With DFT (r2SCAN), we obtain for neutral Zn_Te (site 5 of 6) in Cd₄HgZnTe₆ (space group No. 8) (36-atom simulation cell) a calculated widest DOS gap near the Fermi level EF of 0.703 eV and a calculated energy gap between occupied and unoccupied states of 0.703 eV. With hybrid DFT (HSE06), we obtain for Ta_Ti in Ti₂Ni₂AlBi (space group No. 122) (substitution level 1/8) a calculated widest DOS gap near the Fermi level EF of 0.629 eV and a calculated energy gap between occupied and unoccupied states of 0.000 eV. Calculations on B_Ge in kesterite Ag₂ZnGeSe₄ (substitution level 1/5) with hybrid DFT (HSE06) yield a calculated widest DOS gap near the Fermi level EF of 1.325 eV and a calculated energy gap between occupied and unoccupied states of 0.000 eV. Calculations on a sheet of In2TeS with DFT (LDA) yield a calculated widest DOS gap near the Fermi level EF of 0.765 eV and a calculated energy gap between occupied and unoccupied states of 0.765 eV. With B3LYP, we obtain for RbIrPoO6 (space group P312) a calculated widest DOS gap near the Fermi level EF of 1.191 eV, a calculated energy gap between occupied and unoccupied states of 1.191 eV and a maximum local spin moment of 1.111 μB. Calculations on YSc₂In₃Se₆ (space group No. 12) with hybrid DFT (HSE06) yield a calculated widest DOS gap near the Fermi level EF of 0.782 eV and a calculated energy gap between occupied and unoccupied states of 0.782 eV. With DFT-PBEsol, we obtain for neutral V_N (site 4 of 8) in ScGaAl₆N₈ (space group No. 6) (32-atom simulation cell) a calculated widest DOS gap near the Fermi level EF of 1.989 eV and a calculated energy gap between occupied and unoccupied states of 0.000 eV. Calculations on neutral V_Se in W₃MoS₆Se₂ (space group No. 187) (36-atom simulation cell) with B1WC yield a calculated widest DOS gap near the Fermi level EF of 1.113 eV and a calculated energy gap between occupied and unoccupied states of 1.113 eV. With DFT (LDA), we obtain for Cd_Cu in MgCu₂SiSe₄ (space group No. 31) (substitution level 1/8) a calculated widest DOS gap near the Fermi level EF of 0.471 eV and a calculated energy gap between occupied and unoccupied states of 0.000 eV. Calculations on Ba2LaNbO6 (space group C2/m) with HISS yield a calculated widest DOS gap near the Fermi level EF of 5.377 eV and a calculated energy gap between occupied and unoccupied states of 5.377 eV. With HSE06+D3(BJ), we obtain for Hf3Zr2SSe9 (space group P3m1) a calculated widest DOS gap near the Fermi level EF of 1.029 eV and a calculated energy gap between occupied and unoccupied states of 1.029 eV. In the lab, undoped Zn2SiO4 (willemite, R-3) shows a band gap of 5.4 eV. Calculations on Sb_Zn (site 2 of 2) in alpha-zinc silicate (substitution level 1/12) with HISS yield a calculated widest DOS gap near the Fermi level EF of 2.511 eV, a calculated energy gap between occupied and unoccupied states of 2.076 eV and a total magnetization of the cell of 1 μB.